Computed values

CsGaSnS4 (P21/m) by r2SCAN+rVV10 => electron density-of-states effective mass 1.9 m_e, electron effective density of states (Nc) at 300 K 6.5e+19 cm^-3, ΔE to next CB 0.07 eV, effective hole mass 1.1 m_e, DOS effective mass m*_DOS (holes) 2.6 m_e, effective DOS Nv (T = 300 K) 1.1e+20 cm^-3
C6H3OP (Pnma) by r2SCAN+rVV10 => electron density-of-states effective mass 1.1 m_e, electron effective density of states (Nc) at 300 K 2.7e+19 cm^-3, ΔE to next CB 0.39 eV, effective hole mass 2.9 m_e, DOS effective mass m*_DOS (holes) 3.1 m_e, effective DOS Nv (T = 300 K) 1.4e+20 cm^-3
alpha-stannous pyrophosphate by DFT (r2SCAN) => electron density-of-states effective mass 1.4 m_e, electron effective density of states (Nc) at 300 K 3.9e+19 cm^-3, ΔE to next CB 0.00 eV, effective hole mass 1.7 m_e, DOS effective mass m*_DOS (holes) 2.7 m_e, effective DOS Nv (T = 300 K) 1.1e+20 cm^-3
matlockite-type neodymium oxychloride by DFT (r2SCAN) => electron density-of-states effective mass 0.52 m_e, electron effective density of states (Nc) at 300 K 9.5e+18 cm^-3, ΔE to next CB 0.41 eV, effective hole mass 2.4 m_e, DOS effective mass m*_DOS (holes) 13 m_e, effective DOS Nv (T = 300 K) 1.2e+21 cm^-3